| formula | case | method | intrinsic atomic orbital charge on Co [e] | intrinsic atomic orbital charge on the triethanolamine ligand [e] | mean intrinsic atomic orbital charge per water ligand [e] | intrinsic atomic orbital charge on the most positive H [e] | spin population on Co |
|---|---|---|---|---|---|---|---|
| aqueous [Co(C$_{6}$H$_{15}$NO$_{3}$)(H$_{2}$O)$_{2}$]²⁺ ion | distorted octahedral, quartet, ligand bound by 3 alcohol OH and 1 amine N, protonated at coordinated alcohol O ×3; ligand, in any protonation state: triethanolamine | ωB97M-V/SMD//B3LYP-D4 with no outer waters | 1.40 | 0.43 | 0.09 | 0.438 | 2.78 |